First-principles data

crystal, symmetry, system, theory, remark, result
amorphous indium gallium zinc oxide with an atomic ratio of In:Ga:Zn = 3:2:1, -, "O atom (neighbours Ga at 2.00 Å (which has 6 O), Zn at 2.02 Å (4 O), In at 2.19 Å (5 O), In at 2.35 Å (5 O)), undefected host, quenched structure no. 2", HSE06 ΔSCF on r2SCAN geometries, not checked against measurements; a learned potential made the glass, O 1s core-level binding energy shift relative to the O average in the defect-free film -0.52 eV
"Mo(CH2CHCHCH2)3/O3 process for Mo, Mo(CH2CHCHCH2)3(g) + 8 O3(g) → Mo(s) + 12 CO2(g) + 9 H2(g)", -, -, ωB97M(2) with measured sublimation enthalpies, the same calculation in ωB97M-V missed its lab check, ΔH_rxn(298 K) -66.29 eV
clean (0001) surface of ruthenium, -, "C atom (in CH3Al; bonded to 3 H and Al) of reacted AlHMe2 (split into CH4Al (on Ru) and CH3 (on Ru)), surface coverage 0.99 nm⁻²", RPBE ΔSCF on r2SCAN+rVV10 geometries, "its lab check passed, but had no case like this; other products may be lower", BE(C 1s) relative to the Fermi edge with single-line experimental calibration 283.45 eV
amorphous Ga2O3, -, "O vacancy (charge +1; the missing O was bonded to 3 Ga; nearest metals Ga at 1.7 Å, Ga at 1.8 Å, Ga at 2.1 Å, Ga at 3.1 Å and Ga at 3.1 Å)", HSE06, not checked against measurements; a learned potential made the glass, energy measured from the midpoint of the two neighbouring charge states' energies (never thermodynamically stable if positive) 0.96 eV
vapor-phase ligand metathesis of Al(CH3)2Cl with Si2H6 giving AlH(CH3)2 and SiH3SiH2Cl, -, -, PW6B95-D3(BJ)//ωB97X-D3(BJ), not checked against measurements, 298 K reaction enthalpy 87.1 kJ mol⁻¹
"anatase TiO2:Er,Ta (1 Er and 1 Ta at Ti sites, 8-formula-unit cell)", -, "most stable configuration found, fully relaxed cell, P1 symmetry, ideal anatase axes with a ≤ b", GGA-PBEsol, not checked against measurements; includes local shifts around the defects, average polar displacement of Ti along a 0.003 Å; mean polar displacement Δ_Ti along b 0.016 Å; mean polar displacement Δ_Ti along c 0.051 Å
amorphous Ga-Zn mixed oxide with a molar Ga-to-Zn ratio of 5:1, -, "Ga atom (bonded to 5 O; 3.91 Å from the defect) at an O vacancy (charge +2; the missing O was bonded to 1 Ga and 2 Zn; nearest metals Ga at 2.3 Å, Zn at 2.9 Å, Ga at 2.9 Å, Zn at 2.9 Å and Ga at 3.3 Å)", LAK on r2SCAN geometries, such values missed their lab check; a learned potential made the glass, C_Q (e²qQ/h) of ⁷¹Ga 16.9 MHz
gaseous TaF5(PMe3)⁻, -, "doublet, anion of: pentafluoro(trimethylphosphine)tantalum", ωB97X-D3(BJ), -, Hirshfeld partial charge on tantalum 0.50 e; lowest F Hirshfeld atomic charge -0.36 e; maximum F partial atomic charge (Hirshfeld) -0.28 e; Hirshfeld charge on the trimethylphosphine ligand 0.12 e; unpaired spin population on tantalum from Hirshfeld analysis 0.69; minimum Hirshfeld atomic spin population ρ_s(F) 0.01
"hydroxylated monoclinic ZrO2(-111), with 4.5 bridging OH per nm²", -, "C atom (bonded to O and 2 C, and to O of the surface) of intact adsorbed acetylacetone (enol), coverage 0.75 per nm²", HSE06 ΔSCF on r2SCAN+rVV10 geometries, "its lab check passed, but had no case like this; at best metastable, as a reacted form is lower; a bond of the surface opens", BE(C 1s) relative to E_vac of the surface prior to adsorption (single-line experimental calibration) 293.06 eV
zincblende gallium(III) phosphide, -, "phosphorus vacancy neighboring a gallium vacancy (VP–VGa), most stable configuration of each charge state", HSE06, not checked against measurements, "lowest principal elastic dipole moment at charge +1 and E_F = E_v (positive sign: defect expands the lattice) 0.3 eV; elastic dipole tensor, middle principal component, q = +1, E_F at VBM, positive if the defect expands the lattice 2.0 eV; elastic dipole tensor, max. principal value (q = +1, E_F at VBM, > 0 for expansion) 6.0 eV"
hydrogenated amorphous silicon carbide (SiC:H) with 42% H (modelled as Si40C44H60), -, "reaction Si-C + H2 → Si-H + H-C of one molecule with one Si-C bond, at one 2.1 Å bond picked for a low product, with the attacked Si bonded to 4 C, and the leaving C to 4 Si at angles of 98°, 109° and 128° to the bond", PBE0-D3(BJ) on r2SCAN+rVV10 geometries, the same calculation in r2SCAN+rVV10 missed its lab check on reaction energies; the glass is a bond-switching model, "Δ_rE relative to the infinitely separated molecule and glass, negative if exoergic -0.91 eV"
amorphous In-Ga mixed oxide with a molar In-to-Ga ratio of 2:1, -, hydroxyl's O at interstitial H (charge +1), HSE06 ΔSCF on r2SCAN geometries, a learned potential made the glass; some sites include a lasting rearrangement of the glass, 1σ spread of the O 1s core-level binding-energy shift over 8 sites 0.35 eV
P4mm KNbO3(001) slab between two IrO2-terminated SrIrO3(001) electrodes held at the same potential, -, "17 cation planes thick, ending in KO, cubic perovskite SrIrO3 strained to fit the film, abrupt single-domain model, planes counted from the interface that the polarization points away from", r2SCAN+rVV10, not checked against measurements, average Bader charge of the cations in cation plane 13 0.83 e; average Bader charge of the cations in cation plane 14 2.87 e; average Bader charge of the cations in cation plane 15 0.83 e; average Bader charge of the cations in cation plane 16 2.84 e; average Bader charge of the cations in cation plane 17 0.84 e
amorphous SiO2 with 4.1 OH per nm², -, "reaction O-H* + RuO4 → O-RuO3(OH)* at a full inhibitor layer of 1,3-dimethylimidazol-2-ylidene (bound by IMe + H* → C5H9N2*; 0.7 per nm²), 1.45 nm² cell", HSE06-D3(BJ)//r2SCAN+rVV10, not checked against measurements; one patch of a glass that a learned potential made; the slab has a lower form, "TS energy relative to separated reactants 0.88 eV; activation energy from the adsorbed state 1.50 eV; change in transition-state energy on inhibition, inhibited minus uninhibited, most favourable site on each surface 0.08 eV"
intermediate in the gas-phase addition of BH3 to WOF4 to form WH(BH2O)F4, -, "spin multiplicity 1, containing both the breaking and the forming bonds", r2SCAN-D4//ωB97X-D3(BJ), not checked against measurements, enthalpy at 298 K with respect to the infinitely separated reactants -58.8 kJ mol⁻¹
wurtzite GaN, P63mc, "Sr on Ga's site, net spin 2 μB at charge +1 and 1 μB at charge 0", r2SCAN + one-dimensional multiphonon theory with HSE06 coupling, "the carrier changes its orbital on the way; one charge would lose its carrier to a band; such values missed their lab check badly, and real capture can be far faster", "hole capture cross-section σ_p at 300 K via direct multiphonon emission, defect charge q = 0 before capture 2.9e-17 cm²"
alpha-Si3N4, P31c, "As on N's site, on the 6c site with 3 Si neighbours at a mean 1.73 Å", r2SCAN with HSE06 band edges, -, "zero-phonon line for electron capture in charge state +1 4.77 eV; E_rel (e⁻ capture at q = +1) 0.78 eV; mean phonon energy ħω for electron capture at q = +1 79 meV; Huang–Rhys factor (lower bound) for electron capture in the +1 charge state 9.9; classical electron capture barrier for charge state +1 5.07 eV; PL FWHM (300 K, electron capture, initial charge +1) 0.61 eV"
NiSi, Pnma, "randomly placed P atoms on Si sites, 12.0 per 100 lattice sites, or 24% of the Si sites", r2SCAN on PBEsol geometries, -, approximate percentage of the projected density of states at E_F on Ni atoms 79 %; approximate percentage of the projected density of states at E_F on Si atoms 13 %; approximate percentage of the projected density of states at E_F on P atoms 7 %
Σ9 (552)/(-1-12)[1-10] asymmetric tilt grain boundary in bcc W, -, -, RPBE, the same calculation in r2SCAN missed its lab check, grain boundary energy 2.526 J/m²
gaseous AlMe2(acac), -, name: (acetylacetonato)dimethylaluminium, binary-encounter-Bethe (BEB) theory on Hartree-Fock orbitals with an ωB97M-V threshold, not checked against measurements, total electron ionization (EI) cross-section maximum 22.0 Å²; electron ionization (EI) cross-section peak energy 78 eV
gas-phase reaction [LaF3]2 → 2 LaF3, -, -, a collision-limit estimate on PBE0-D3(BJ), not checked against measurements, upper bound on log10(k∞/s⁻¹) at 200 °C -3.9; upper bound on log10(k∞/s⁻¹) at 300 °C 0.1; upper bound on log10(k∞/s⁻¹) at 400 °C 2.8
monoclinic HfO2, P21/c, "Al on Hf's site next to F on O's site, charge 0, on the O site with 3 Hf at 2.04 to 2.14 Å, atom: Hf with 6 O at 2.03 to 2.22 Å and 1 F at 2.16 Å, 2.2 Å from the defect", PBEsol ΔSCF on r2SCAN geometries, "such values missed their lab check, which had only other elements; the frozen core may make Hf's shifts 10 to 20% too large", Hf 4f binding energy shift with respect to the pristine bulk 0.30 eV
polar o-Hf0.5Zr0.5O2 with 12.5% of the cations replaced by C, -, "at zero stress, single quasirandom Hf14Zr14C4O64 supercell without domain walls, tensor axes: 1 long axis, 3 along P (P = 0 in fluorite)", GGA-PBEsol, not checked against measurements, elastic constant C44 39 GPa; elastic constant C55 56 GPa; elastic constant C66 70 GPa
Al(N(CH3)2)2(Cp)* → Al(N(CH3)2)2* + (Cp)* on the Al/Sc-terminated Al3Sc(111) surface, -, -, r2SCAN+rVV10//rev-vdW-DF2, the same calculation in rev-vdW-DF2 missed its lab check, forward activation barrier from the adsorbed reactant 0.31 eV; TS energy vs. gas-phase reactant -1.89 eV